Calculated properties

- C-type (bixbyite) In₂O₃(111) without adsorbates, surface In atom (bonded to 4 O, and to Cl of the adsorbate; 0.8 Å below the adsorbate-free surface's top heavy atom) beside the adsorbed product of the step HfCl4 → HfCl3* + Cl*, adsorbate coverage of 0.56 per nm²: PBEsol ΔSCF on r²SCAN+rVV10 geometries (remark: its lab check passed, but had no case like this; its calibration, in a metal, may not carry over; the product may have lower forms) In 3d5/2 BE (vs. E_vac of the adsorbate-free surface, one-point calibration to experiment) 449.65 eV
- bare, unpassivated amorphous InGaZnO₄, surface In atom (bonded to 3 O, and to C of the adsorbate; 0.5 Å below the adsorbate-free surface's top heavy atom) beside reacted MgCp2 (split into C5H5Mg (on O and Zn) and C5H5 (on In)), adsorbate coverage of 0.86 per nm²: r²SCAN ΔSCF on r²SCAN+rVV10 geometries (remark: its lab check passed, but had no case like this; one small patch, and a learned potential made the glass; its calibration, in a metal, may not carry over; other products may be lower) In 3d5/2 BE (vs. E_vac of the adsorbate-free surface, one-point calibration to experiment) 450.23 eV